Simulation summary

1. CsGeBi (P63mc, #186): PET-OMat-S (machine-learned potential) bulk elastic modulus 17 GPa